First-principles data

the gas-phase protolysis Rh(EtCp)(chd) + CH3OH → Rh(CH3O)(chd) + EtCpH, EtCpH: 1-ethylcyclopentadiene, chd: 1,3-cyclohexadiene by ωB97X-D3(BJ) => distance between the Rh and C atoms of the reacting bond in the first reactant 2.21 Å, Mayer bond order of the reacting Rh-C bond in the first reactant 1.84, q_Hirshfeld(Rh) in the first reactant 0.33 e, bond distance d(H–O) (reactant 2, reacting bond) 0.96 Å, second-reactant Mayer bond order for the H–O bond that undergoes reaction 0.98
Hf₀.₅Zr₀.₅O₂ in the centrosymmetric orthorhombic Pbcn structure with lanthanum substituting for 3.12% of the cations and hydrogen for 1.56% of the anions, no applied stress, one SQS realization with cell contents Zr₁₆Hf₁₅LaO₆₃H by r2SCAN+rVV10 => CN_eff(La) 6.5, average bond distance of La to its bonded neighbors 2.368 Å, CN_eff(Hf) 5.8, average bond distance of Hf to its bonded neighbors 2.080 Å, CN_eff(Zr) 5.7, average bond distance of Zr to its bonded neighbors 2.095 Å
clean Au(111) surface, Cl atom (in Cl3Ti; bonded to Ti; one of 3 alike) of the adsorbed product of the step TiCl4 → TiCl3* + Cl*, adsorption density 0.86 nm⁻² by RPBE ΔSCF on r2SCAN+rVV10 geometries (remark: not checked against measurements; the real surface's full reconstruction is left out; the product may have lower forms) => Cl 2p3/2 binding energy shift relative to Cl bonded to Ti in gas-phase TiCl₄ (work function of the adsorbate-free surface added) -2.70 eV
C (Fd-3m), Sr on C's site, charge +1, 3 unpaired electrons, no free-carrier scattering, 1e20 defects/cm³ by HSE06 (partly with r2SCAN force constants) + T-matrix and Boltzmann transport (remark: the same calculation in r2SCAN missed its lab check on dopants that give free carriers; leaves out scattering by the defect's spin or reorientation; from a small supercell, whose images affect the defect strongly) => average phonon-defect relaxation rate 1/τ at 4 THz, force-constant change only 2.2 ns⁻¹, average phonon-defect relaxation rate 1/τ at 6 THz, force-constant change only 18 ns⁻¹, average phonon-defect relaxation rate 1/τ at 8 THz, force-constant change only 250 ns⁻¹, average phonon-defect relaxation rate 1/τ at 12 THz, force-constant change only 250 ns⁻¹, average phonon-defect relaxation rate 1/τ at 16 THz, force-constant change only 160 ns⁻¹, average phonon-defect relaxation rate 1/τ at 24 THz, force-constant change only 140 ns⁻¹